Calculated properties

Within r²SCAN, CdSn2Se3 (space group I4/mmm) is found to have a reflectivity at 589 nm of 55.72 %, a n at 589 nm of 4.801, an imaginary part of the refractive index at 589 nm of 3.118, a n at 193 nm of 1.206 and an imaginary part of the refractive index at 193 nm of 1.623.